Calculated properties

Q: What does r2SCAN+rVV10 give for F-43m ZnSe(100) on Fm-3m MnSe(100)?
A: The work of separation is 0.86 J/m², the shortest distance across is 2.68 Å and the interface dipole is 0.30 eV.

Task: estimate the r2SCAN+rVV10 result for I4/mmm La2BiO2(101) on F-43m GaP(100) (remark: this method failed a lab check: work of separation).
Answer: work of separation 1.12 J/m²

Q: What does r2SCAN+rVV10 give for Cd(0001) (P63/mmc) with a Nb5Ge3(110) (I4/mcm) overlayer?
A: The work of separation is 2.18 J/m², the shortest distance across is 2.85 Å and the contact potential is 0.02 eV.

Q: What does r2SCAN+rVV10 give for CaCl2(110) (Pnnm) with an InGaAs2(100) (P-4m2) [zincblende (110)] overlayer?
A: The work of separation is 0.38 J/m², the shortest distance across is 2.44 Å and the interface dipole is -0.31 eV.

Q: What does r2SCAN+rVV10 give for CaF2(111) (Fm-3m) with a HfN(100) (Fm-3m) overlayer (remark: this method failed a lab check: work of separation)?
A: The work of separation is 0.97 J/m².

Task: estimate the r2SCAN+rVV10 result for P63/mmc InSe(0001) on Ibam SiS2(100).
Answer: work of separation 0.13 J/m², shortest distance across 3.65 Å and interface dipole 0.08 eV

Q: What does r2SCAN+rVV10 give for a CoAl(110)/HfO2(110) (polar orthorhombic hafnia structure) stack (remark: this method failed a lab check: a work of adhesion's change between two substrates)?
A: The work of separation is 1.95 J/m², the work of adhesion (at most twice the metal's surface energy) is 1.95 J/m² and the contact angle is 106 degrees.

Q: What does r2SCAN+rVV10 give for P42/nmc HfO2(101) on P63/mmc MoS2(0001)?
A: The work of separation is 0.36 J/m², the shortest distance across is 2.92 Å and the interface dipole is 0.03 eV.

Q: What does r2SCAN+rVV10 give for InSe(0001) (P-6m2) with a NiB(010) (Cmcm) overlayer (remark: this method failed a lab check: work of separation)?
A: The work of separation is 0.39 J/m².

Q: What does r2SCAN+rVV10 give for Ga2AsP(100) (P-4m2) [zincblende (110)] with a LaNbO4(010) (C2/c) overlayer?
A: The work of separation is 0.63 J/m², the shortest distance across is 2.01 Å and the interface dipole is -1.06 eV.

Q: What does r2SCAN+rVV10 give for Na2HgO2(001) (I4/mmm) with a Ga2O3(10-11) (R-3c) overlayer?
A: The work of separation is 0.68 J/m², the shortest distance across is 1.92 Å and the interface dipole is 2.21 eV.

Task: estimate the r2SCAN+rVV10 result for SrTa2O6(100) (Pnma) with a Co2FeAl(110) (Fm-3m) overlayer (remark: this method failed a lab check: work of separation).
Answer: work of separation 0.89 J/m²